First-principles data

| crystal | system | method | maximum bond angle θ(C-W-P) [°] |
|---|---|---|---|
| gaseous W(CO)3(PH3)⁺ | doublet, cation of: tricarbonyl(phosphine)tungsten | ωB97X-D3(BJ) | 176 |